First-principles data

the ordered ZnTe0.5S0.5(11-3) surface in #8 (Zn2TeS termination above Zn2TeS, from the bulk band edges) was studied in hybrid DFT (HSE06), where its E_vac − E_VBM equals 5.73 eV.
Within r²SCAN+rVV10 with HSE06 band edges, the V_In defect in chalcopyrite In0.5Al0.5As (under the most favorable growth conditions for the defect) (remark: further charges may be stable) is found to have a formation energy (E_F = E_g/2) of 2.94 eV.
Ho on Ba's site in BaTi2F10 in C2/c (in the growth that favours it most) was studied in r²SCAN with HSE06 band edges (remark: further charges may be stable), where its formation energy (E_F = E_g/2) equals -0.34 eV.
Within r²SCAN+rVV10, the C10H8CoN8O2(100) surface in #2 (O2H2 termination above H, from the bulk band edges) is found to have an E_vac − E_VBM of 4.70 eV.